DFT results

trigonal CdCuLaP2 (No. 156), gap: HSE06, wavelength: 589, thickness: 500
functional: r2SCAN with independent particles and HSE06's gap, at long wavelengths
independent-particle refractive index in the long-wavelength limit: 3.55
long-wavelength birefringence in the independent-particle approximation: 0.011

chalcopyrite SnBeAs2, gap: HSE06, wavelength: 1550, thickness: 500
functional: r2SCAN with independent particles and HSE06's gap, at long wavelengths
independent-particle refractive index in the long-wavelength limit: 3.30
long-wavelength birefringence in the independent-particle approximation: 0.151